First-principles data

r2SCAN meta-GGA gives tetragonal Y₄LaAl₅ in P4/mmm, tetragonal an E_form of -0.4 eV/atom.

optB88-vdW predicts that orthorhombic ordered Cd₀.₄Zn₀.₆S₀.₆Se₀.₄ in Imm2, orthorhombic has an E_form of -0.8 eV/atom.

HSE06 hybrid DFT gives orthorhombic Sr₂Au₃Ga in Pmm2, orthorhombic an E_form of -0.7 eV/atom.

DFT (PBEsol) gives tetragonal CaSnO₂S in P4mm, tetragonal an E_form of -1.9 eV/atom.

DFT (PBEsol) gives orthorhombic ordered Ac₂NOBr₀.₅Cl₀.₅ in C222, orthorhombic an E_form of -2.3 eV/atom.

MACE-MPA-0 (machine-learned potential) predicts that Sc4PdNi2Cu in R-3m has an E_form of -0.5 eV/atom.

DFT (PBEsol) predicts that tetragonal Fr₂RbH₃ in I4/mmm, tetragonal has an E_form of -0.1 eV/atom.

TM gives rhombohedral Sr₂AgAs in R3̄m, rhombohedral an E_form of -0.6 eV/atom.

PET-MAD-S 1.6 (machine-learned potential) predicts that orthorhombic HgAs₂ in Fmmm, orthorhombic has an E_form of 0.3 eV/atom.

vdW-DF-C09 predicts that tetragonal ordered Mg₀.₅Zn₀.₂₅Cd₀.₂₅Se in I4̄, tetragonal has an E_form of -0.9 eV/atom.

WC predicts that tetragonal ordered InP₀.₂₅As₀.₂₅Sb₀.₅ in P4̄m2, tetragonal has an E_form of -0.1 eV/atom.

PET-MAD-S 1.6 (machine-learned potential) gives monoclinic K₂HgSiSSe₃ in Cm, monoclinic an E_form of -0.9 eV/atom.

r²SCAN+D3(BJ) predicts that orthorhombic Na₂PdS₂ in Immm, orthorhombic has an E_form of -1.0 eV/atom.

DFT-LDA predicts that V3P in Pm-3n has an E_form of -0.8 eV/atom.

DFT (PBEsol) gives triclinic RbSnInF₆ in P1, triclinic an E_form of -2.5 eV/atom.

mBEEF gives Ti2CSb in P63/mmc an E_form of -0.8 eV/atom.

r2SCAN meta-GGA gives hexagonal VWGe in P6̄2m, hexagonal an E_form of 0.0 eV/atom.

PET-OMat-S (machine-learned potential) predicts that MgZr2N in R-3m has an E_form of -0.9 eV/atom.

optB88-vdW predicts that monoclinic Rb₂KInI₂Br₂ in P2/m, monoclinic (remark: doubtful: it includes the strain energy of another functional's geometry) has an E_form of -1.7 eV/atom.

PET-MAD-S 1.6 (machine-learned potential) predicts that hexagonal NaAcTe₂ in P6₃/mmc, hexagonal has an E_form of -1.6 eV/atom.

r2SCAN meta-GGA predicts that cubic TaRu₃ in Pm3̄m, cubic has an E_form of -0.2 eV/atom.

rVV10 gives monoclinic ordered Sc₀.₅In₀.₅N in C2/m, monoclinic (remark: doubtful: it includes the strain energy of another functional's geometry) an E_form of -0.8 eV/atom.

r2SCAN meta-GGA predicts that cubic LiMgPtBi in F4̄3m, cubic has an E_form of -0.5 eV/atom.

DFT-LDA gives CaTl2I4 in C2/m (remark: doubtful: it includes the strain energy of another functional's geometry) an E_form of -1.3 eV/atom.

DFT (PBEsol) gives tetragonal PdPt₅Sn₂ in I4/mmm, tetragonal an E_form of -0.4 eV/atom.

r2SCAN meta-GGA predicts that orthorhombic ordered SnS₀.₂₅Se₀.₅Te₀.₂₅ in Pmm2, orthorhombic has an E_form of -0.3 eV/atom.

PET-MAD-S 1.6 (machine-learned potential) gives Ti3MoSi2 in P4/mmm an E_form of -0.5 eV/atom.

HSE06 hybrid DFT predicts that tetragonal Ca₂Fe₂OS₂F₂ in I4/mmm, tetragonal has an E_form of -2.4 eV/atom.

AM05 predicts that cubic Li₂RuIn in F4̄3m, cubic has an E_form of 0.1 eV/atom.

TM gives orthorhombic Ca₃SeSi₃ in Cmmm, orthorhombic an E_form of -0.4 eV/atom.

DFT (PBEsol) gives tetragonal Y₃Zn₂Al in P4/mmm, tetragonal an E_form of -0.4 eV/atom.

PET-OMat-S (machine-learned potential) gives LiBeN in P21/c an E_form of -0.9 eV/atom.